First-principles data

third transition state in the aqueous cleavage of the Ge-O bond of Ge(OH)F2-OSiH3 (a cluster model of SiGe's oxide) by F⁻, 3 further explicit waters, etchant at 1 mol/L, associative path; at this point: Ge-F forms and H transfer
functional: ωB97M-V/SMD//B3LYP-D4
Wiberg bond index (WBI) for the Ge-O bond to the departing group: 0.61
net atomic charge of the germanium centre from intrinsic atomic orbitals: 1.76 e
IAO partial charge of the leaving oxygen atom: -1.02 e
Wiberg index of the developing Ge···F bond: 0.22

gaseous SnH2Br2, name: dibromodihydridotin
functional: G0W0@ωB97X-D3(BJ)//ωB97X-D3(BJ)
ionization energy of occupied level 1, counted from the highest, degenerate levels grouped: 10.8 eV

F-covered Ta(110) (3.3 F atoms per nm² on the terrace), etch step *TaF + *F → TaF2(g) (the Ta is an adatom, and takes F from the terrace), 1.23 nm² cell
functional: rev-vdW-DF2//r2SCAN+rVV10
remark: not checked against measurements; the open-shell product is less sure
product desorption energy: 4.56 eV
desorption energy of the gaseous product from its lowest adsorbed form found: 5.19 eV

amorphous In-Ga-Zn oxide (In:Ga:Zn = 5:1:3), In atom (with a share of the trapped electrons; neighbours O at 2.10, 2.17, 2.21 and 2.33 Å; nearest metal In at 2.90 Å; 1.83 Å from the defect) at an O vacancy with one H 2.5 Å away (charge -1; as H on metal; the missing O was bonded to 3 In and 1 Zn; the metals nearest to the vacant site are In at 1.6 Å, In at 1.8 Å, Zn at 2.7 Å, In at 2.7 Å and In at 3.3 Å)
functional: HSE06 ΔSCF on r2SCAN geometries
remark: not checked against measurements; a learned potential made the glass; metals trap two of the electrons, and in HSE06 such forms are almost never as stable as charge +1; without the cell's charged background, about 0.2 eV higher per unit of positive charge
In 3d core-level binding energy shift relative to the In average in the defect-free film: -0.30 eV

N_O point defect close to the interface of amorphous HfO2 on amorphous InGa3Zn2O8, 0.1 Å into the amorphous InGa3Zn2O8 from interface 1, at a site bonded to 2 Hf + 1 In
functional: TASK
remark: one site in one model; includes a wider rearrangement of the stack; not converged with the cell's size; the same calculation in HSE06 missed its lab check
Fermi level above the amorphous InGa3Zn2O8 VBM at which charge states +5 and +4 have equal formation energy: 1.33 eV

amorphous Ga-Zn oxide (Ga:Zn = 1:5), O atom (bonded to 3 Zn; to 1 Ga and 3 Zn without the defect; 2.12 Å from the defect) at interstitial H (charge -1; as a hydroxyl; nearest metals Ga at 2.4 Å, Zn at 2.4 Å, Zn at 2.8 Å, Zn at 3.0 Å and Zn at 3.1 Å)
functional: HSE06 on r2SCAN geometries
remark: such values missed their lab check; a learned potential made the glass; metals trap two of the electrons, and in HSE06 such forms are almost never as stable as charge +1; includes a lasting rearrangement of the glass; the sign means little, as η is near 1
¹⁷O quadrupolar coupling constant C_Q: -2.01 MHz

wz-GaN:Mg,Zr with 16.7% Mg and 16.7% Zr as percentages of all cation sites, (0001) film at 0% biaxial strain, one quasi-random Ga32Mg8Zr8N48 cell, uniform polarization reversal through the layered hexagonal structure
functional: r2SCAN+rVV10
mean displacement of the anion sublattice relative to the cation sublattice: 1.204 Å
average dynamical charge per anion along the switching path: -3.00 e

Ge (Fd-3m) with Zn on 3.12% of the Ge sites (1.4×10²¹ cm⁻³), periodic array of neutral dopants, at the undoped r2SCAN lattice, no spin-orbit coupling, conduction band edge taken at L
functional: r²SCAN
remark: not checked against measurements; the Fermi level is uncertain
depth of the Fermi level below the VBM: 0.783 eV
CBM position above EF: 1.087 eV

Nb(110) surface carrying 6.5 adsorbed oxygen atoms per nm², with no termination before adsorption, removal of one surface atom as Nb(g), 0.92 nm² cell
functional: RPBE//r2SCAN+rVV10
remark: not checked against measurements; an upper bound
lowest-energy removal cost among the sites examined, any ligands taken off the surface: 6.84 eV

fluorinated wurtzite ZnO(10-10), with 11.9 F per nm², ligand transfer F* + ZrCl4 → Cl* + ZrFCl3, which hands Cl to a top Zn atom (originally bonded to 4 F and 1 O), 1.34 nm² cell
functional: ωB97M-V//r2SCAN+rVV10
remark: r2SCAN+rVV10 missed its lab check on barriers; a higher saddle may lie on the way; a more strongly bound state lies off this path; the surface is metastable, as it has a lower form
overall barrier height with desorption, max(Ej − Ei) for state j after state i: 1.76 eV

initially bare Mo(110), then modified (added H: 21.5 per nm²), recoil ejection of MoH from the surface, kick along the outward normal to the group MoH as a whole with ligands that it shared with its neighbours, which has 10 Mo-Mo, 3 Mo-H and 1 H-Mo bonds to the surface and whose Mo lies 1.17 Å below the highest atom, 0.84 nm² cell at 0 K, one trajectory after a recoil of 10.29 eV, the departing fragment being the kicked atoms with any ligands that hung on them, less any that have broken away
functional: r2SCAN molecular dynamics
height of the departing fragment above its starting position at 13.2 fs: 0.58 Å
height of the departing fragment above its starting position at 23.99 fs: 1.02 Å
height of the departing fragment above its starting position at 36.86 fs: 1.51 Å
height of the departing fragment above its starting position at 52.11 fs: 2.05 Å
height of the departing fragment above its starting position at 67.51 fs: 2.53 Å
height of the departing fragment above its starting position at 87.31 fs: 3.04 Å

monoclinic HfO2 [P21/c], S on O's site next to Ti on Hf's site, charge -2, spin 1, on the O site with 3 Hf at a mean 2.08 Å, about C1 symmetry, nucleus: S with 1 Ti at 2.33 Å and 3 Hf at 2.36 to 3.07 Å, part of the defect, 2.33 Å from the atom with the most spin
functional: DD-PBE0 on HSE06 geometries
³³S NQCC: -7.72 MHz
N↑ − N↓ in the atom's Voronoi cell: 0.028 electrons

substitutional Ti atom in the top layer of Ru(10-11)
functional: BEEF-vdW on rescaled rev-vdW-DF2 geometries
remark: the same calculation in rev-vdW-DF2 missed its lab check on pure metals
substitution energy of Ti for Ru relative to bulk Ti and bulk Ru: -1.36 eV
segregation energy relative to the equivalent site 4.4 Å below the surface (negative if this site is favored): -0.27 eV

diamond cubic Si [Fd-3m], C on Si's site next to interstitial Co, in its lowest form at each charge
functional: HSE
P_min (q = 0), lowest principal value of the elastic dipole tensor Pij (P > 0 for expansion): -18.4 eV
intermediate principal elastic dipole component, charge 0 (sign convention: positive = expansive): -14.6 eV
highest principal component of the elastic dipole tensor, P_max (charge state 0, positive for expansion of the host): -10.8 eV

rhombohedral indium gallium zinc oxide [R3m, #160], substitutional manganese impurity at the indium site, ordered model, charge +1, 3 unpaired electrons, no free-carrier scattering, 1e20 defects/cm³
functional: HSE06 (partly with r2SCAN force constants) + T-matrix and Boltzmann transport
remark: the same calculation in r2SCAN missed its lab check on dopants that give free carriers; the defect's scattering is probably a little low; leaves out scattering by the defect's spin or reorientation; the change in the bonds probably reaches beyond the atoms calculated; the real, disordered material conducts heat much less well
κL (⊥ c, 300 K): 24.8 W m⁻¹ K⁻¹
κph(300 K) along c: 16.5 W m⁻¹ K⁻¹

α-cristobalite SiO2(101) with 4.9 single silanols per nm², F atom (bonded to Si of the surface) of adsorbed atomic F, coverage 0.61 per nm²
functional: HSE06 ΔSCF on r2SCAN+rVV10 geometries
remark: its lab check passed, but had no case like this; at best metastable, as a reacted form is lower; a bond of the surface opens
F 1s core-level binding energy (CLBE, from the surface's pre-adsorption vacuum level, aligned to one measured peak): 692.26 eV

amorphous In-Ga-Zn oxide (In:Ga:Zn = 3:1:1), O atom (bonded to 2 In and 2 Zn at 2.00 to 2.27 Å), defect-free, quenched sample 5
functional: r2SCAN with semicore states
remark: such values missed their lab check; a learned potential made the glass
¹⁷O quadrupolar coupling constant C_Q: 2.83 MHz

clean Au(111), ordered monolayer of the carboxylic acid C8H8O2 (R-COOH → RCOO* + ½ H2, R = benzyl), 4.58 molecules per nm², 2 per cell
functional: optB88-vdW on rev-vdW-DF2 geometries
remark: not checked against measurements; noisy by about 0.05 eV; without the herringbone reconstruction
work function Φ of the uncoated substrate: 5.50 eV

amorphous mixed oxide of indium, gallium and zinc in the atomic proportions 2:1:3, O atom (bonded to 2 In, 1 Ga and 1 Zn; 3.02 Å from the defect) at interstitial H (charge -1; as a hydroxyl; nearest metals Zn at 2.5 Å, Zn at 2.5 Å, In at 2.7 Å, Ga at 2.7 Å and Zn at 3.2 Å)
functional: HSE06 on r2SCAN geometries
remark: such values missed their lab check; a learned potential made the glass; it may ionize in a larger cell; metals trap two of the electrons, and in HSE06 such forms are almost never as stable as charge +1
¹⁷O quadrupolar coupling constant C_Q: 3.11 MHz

polar orthorhombic (Pca21) Hf0.5Zr0.5O2 with Zn on 3.12% of the cation sites and compensating vacancies on 1.56% of the O sites, (111) film at 0% biaxial strain, one quasi-random Zr16Hf15ZnO63 cell
functional: r2SCAN+rVV10
d_polar, anion average, referenced to fluorite sites: 0.270 Å

cubic boron arsenide [F-43m, #216], substitutional molybdenum impurity at the boron site, charge +1, 2 unpaired electrons
functional: PBEsol (partly with r2SCAN force constants) + T-matrix
remark: not checked against measurements; leaves out scattering by the defect's spin or reorientation; from a small supercell, whose images affect the defect strongly
lowest phonon resonance frequency (sharp or broad resonance) in the scattering phase shifts: 2.3 THz

a-InZnO (In:Zn = 5:1), In atom (bonded to 6 O at 2.08 to 2.47 Å), defect-free, quenched sample 3
functional: LAK on r2SCAN geometries
remark: such values missed their lab check, which had only other elements; a learned potential made the glass
indium-115 quadrupolar coupling C_Q: -186 MHz

INT2 for aqueous NH3-assisted Si–N hydrolysis of the Si3N4 model cluster Si(NH2)F2-NHSiH3, 3 further explicit waters, etchant at 1 mol/L, associative path; at this point: adduct
functional: B3LYP-D4/C-PCM
interatomic distance r(Si-N) for the bond to the departing group: 1.724 Å
silicon–oxygen distance in the new bond: 1.654 Å
bond angle between the newly attached and departing groups: 124 deg

HfO2/SiO2 gate stack on Si0.5Ge0.5(001) biaxially strained to Si, Si dangling bond (backed by one Ge, one O and one Si) with added F (charge 0; 0.2 Å into the Si0.5Ge0.5 from the Si0.5Ge0.5/SiO2 interface at the channel's upper face; nearest its centre are F at 0.8 Å, Si at 0.8 Å and O at 2.1 Å) in a stack
functional: PBEsol on HSE06 geometries
remark: atoms' shifts narrowly missed their lab check; one small model of the interface; the alloy is an ordered stand-in
initial-state O 1s BE with the defect minus that without it, for one atom 3.8 Å from the defect center: -0.06 eV
initial-state O 1s BE with the defect minus that without it, for one atom 3.9 Å from the defect center: -0.05 eV
initial-state Si 2p BE with the defect minus that without it, for one atom 4.0 Å from the defect center: -0.03 eV
initial-state Si 2p BE with the defect minus that without it, for one atom 4.3 Å from the defect center: 0.02 eV
initial-state Ge 2p BE with the defect minus that without it, for one atom 4.3 Å from the defect center: 0.02 eV
initial-state Si 2p BE with the defect minus that without it, for one atom 4.4 Å from the defect center: -0.03 eV